BaSrPdAg [F-43m], (110) surface, 16.2 Å film; r2SCAN; density of states N(E) averaged over approximately E_F ± 0.2 eV: 0.660 states/eV per atom
elemental iron, slab cut parallel to the (0001) plane, approximately 8 Å thick, with In on the outermost Fe sites; r2SCAN; density of states N(E) averaged over approximately E_F ± 0.2 eV: 0.414 states/eV per atom; near-E_F spin polarization: -18.49 %; highest spin moment of any atom: 2.581 Bohr magnetons
Ta4Mo [I4/m], (100) slab, slab thickness = 10.9 Å; HSE06; density of states N(E) averaged over approximately E_F ± 0.2 eV: 0.783 states/eV per atom
InSnBi, (100) film, about 9 Å thick; vdW-DF (remark: doubtful); density of states N(E) averaged over approximately E_F ± 0.2 eV: 0.493 states/eV per atom
Ni3GeSi [P-6m2], (11-20) surface, 7.6 Å film; r2SCAN+rVV10; density of states N(E) averaged over approximately E_F ± 0.2 eV: 0.499 states/eV per atom
Ag2RhBr6 [P-31m]; HSE06+D3(BJ); density of states N(E) averaged over approximately E_F ± 0.2 eV: 0.880 states/eV per atom
RbMnVBr6 [P312], (11-20) slab, slab thickness = 13.3 Å; PBEsol; density of states N(E) averaged over approximately E_F ± 0.2 eV: 0.575 states/eV per atom; near-E_F spin polarization: 100 %; highest spin moment of any atom: 4.420 Bohr magnetons
Sc4HfNi5 [P4/mmm], (101) slab, slab thickness = 9.2 Å; SOGGA; density of states N(E) averaged over approximately E_F ± 0.2 eV: 0.743 states/eV per atom